Within HSE06 with spin-orbit coupling, LuSbBr3 (space group P-3) is found to have a calculated energy gap of 1.31 eV. ZrPd6Zn (space group P4/mmm) was studied in r2SCAN, where its B0 equals 175 GPa. NaHf4Sn2B6 (space group P-3m1) was studied in r2SCAN, where its modulus of rigidity equals 92 GPa and its Young modulus equals 226 GPa. Within r²SCAN+D4, As2Se3 (space group R3c) is found to have a mass per unit volume of 4.41 g/cm^3. Experimentally, As2Se3 (amorphous) has a density of 4.62 g/cm³ (290 K). The (001) face of Mn17O4(AsO6)2(AsO4)4 (space group P-1) (slab: large) was studied in the study of adsorption in HSE06 (starting from r²SCAN's structures), where its HSE06-calculated hydrogen adsorption energy ΔE_H equals -1.23 eV. CsSc16Hf6Te36 (space group P2/m) was studied in r²SCAN+rVV10, where its Wulff-shape surface energy Σγ_hkl A_hkl/ΣA_hkl equals 0.22 J m-2, its percentage area of the main crystallographic form in the equilibrium habit equals 72 %, its particle flatness (Wulff model) equals 4.89, its elongation ratio of the Wulff shape equals 1.08, its particle sphericity from the Wulff construction equals 0.60 and its formation energy E_f of 5 nm NPs equals -1.194 eV/atom. Within r2SCAN, the (103) surface of Li2Ta5Ru3Ir3Al2Sn3 (space group Imm2) (remark: may be polar) is found to have a surface energy per unit area of 2.22 J m-2. The (103) face of Sr4AcAsSe4 (space group P21/m) was studied in r²SCAN+rVV10, where its ionization energy equals 3.51 eV.